[r2SCAN meta-GGA] Al2In2Sb3N (Cmm2): average volume per atom = 26.0 Å^3/atom
[DFT (PBEsol)] ordered Mg0.25Zn0.75SiN2 (P1): m_h* (harmonic average over directions) = 1.149 m0, excess enthalpy over a mechanical mixture of Pna21 MgSiN2 and Pna21 ZnSiN2 = -0.778 meV atom⁻¹
[DFT (PBEsol)] Pt2AgZn (P4/mmm), (1 1 0) slab, 6.1-Å-thick slab: density of electronic states g(E) within roughly 0.2 eV on either side of the Fermi level = 0.576 states/eV per atom
[PBE+D3(BJ)] PbTiCl3I3 (P3), nanosheet, number of layers: 1: E_vac − E_CBM = 5.10 eV
[DFT (PBEsol)] scheelite-type AgO4I: computed band-gap energy = 0.00 eV [experiment: optical gap = 1.69 eV (powder, direct, UV-vis diffuse reflectance)]
[PBEsol+U] Na3CuO2 (R-3c), point defect Pt(Cu), sublattice concentration 1/4: net magnetic moment of the simulation cell (spin only) = 1 Bohr magnetons, maximum local spin moment = 0.527 Bohr magnetons
[r²SCAN+D3(BJ)] ordered SnS0.5Se1.5 (P2_1/m), nanosheet, 2L (remark: doubtful): CBM effective mass = 0.33 m0
[MS2] Zr3Se2S4, nanosheet (remark: doubtful): CBM effective mass = 0.50 m0
[RPBE] Ru2Ir (Immm), (1 0 0) slab, 6.8-Å-thick slab: density of electronic states g(E) within roughly 0.2 eV on either side of the Fermi level = 1.405 states/eV per atom
[EAM (force field)] CoCuAl3 (P3m1): Voigt–Reuss–Hill shear modulus = 15.89 GPa, E_VRH = 45.00 GPa, single-crystal elastic constant C11 = 113.4 GPa, single-crystal elastic constant C12 = 97.04 GPa, single-crystal elastic constant C13 = 64.75 GPa, single-crystal elastic constant C33 = 127.8 GPa
[MACE-MPA-0 (machine-learned potential)] Sr2Pt5Cd5 (Amm2), point defect V(Sr)×, 36-atom supercell, referenced to the pure elements: formation energy E_f = 2.52 eV
[DFT (PBEsol)] kyanite (Al2SiO5), point defect Ge(Si) (site 2 of 2), sublattice concentration 1/4: substitution energy = 3.41 eV
[PET-MAD-S 1.6+D3(BJ) (machine-learned potential)] Ga3PAsSb (P3m1): Voigt–Reuss–Hill shear modulus = 38.71 GPa, E_VRH = 96.61 GPa, single-crystal elastic constant C11 = 118.7 GPa, single-crystal elastic constant C12 = 37.42 GPa, single-crystal elastic constant C13 = 31.39 GPa, single-crystal elastic constant C33 = 137.8 GPa
[GW (G0W0 from PBE)] Ga3Sc2AlP3N3 (Cm): computed band-gap energy = 2.29 eV
[DFT (PBE)] ordered Ba0.5Sr0.5AlAs (Pm), point defect V(Ba)×, 24-atom supercell, referenced to the pure elements (remark: doubtful: it includes the strain energy of another functional's geometry): formation energy E_f = 2.24 eV
[SevenNet-0 (machine-learned potential)] Sc2Al2SiO8 (C2/m): heat of formation = -3.02 eV/atom
[HSE06@PBE] lithium chloride, thin (10-10)-oriented layer, thickness of about 14 Å, with substitution of the outermost Cl by I: computed minimum direct band gap = 4.335 eV
[HSE06 hybrid DFT] BiSb3Se4Te2, point defect V(Sb)× (site 3 of 3) in a sheet, simulation box of 20 atoms (remark: doubtful): electron work function = 5.85 eV
[revPBE] LiIn2 (P-3m1): density of electronic states g(E) within roughly 0.4 eV on either side of the Fermi level = 0.362 states/eV per atom
[PBE+D3(BJ)] Hf3SeS5 (P31m) (remark: without LO-TO splitting): highest optical phonon frequency at Γ = 325 cm^-1
[MACE-MPA-0+D3(BJ) (machine-learned potential)] BAlP2 (P3m1), point defect Mg(Al), sublattice concentration 1/9: substitution energy = 0.65 eV
[MACE-MPA-0+D3(BJ) (machine-learned potential)] Al3NP2 (P3m1), (11-20) slab, 3.6-Å-thick slab: surface energy γ = 0.74 J m⁻²
[r²SCAN+rVV10] ordered In0.375Ga0.375Al0.25N (Cm): CBM effective mass = 0.14 m0
[DFT (PBEsol)] eta-AuSn4 (Ccce), (110) surface, 8.5 Å film: avg. NN distance r_NN = 2.791 angstrom, z_max − z_min of the slab's atomic positions = 7.385 angstrom, minimum nearest-neighbour distance = 2.749 angstrom